Calculated properties

the reaction SiH2F* → SiHF* + H* on Si-terminated Mo5Si3(110) by rev-vdW-DF2 (remark: not checked against measurements) -> reaction energy relative to isolated adsorbed species, without coadsorbate interactions -0.02 eV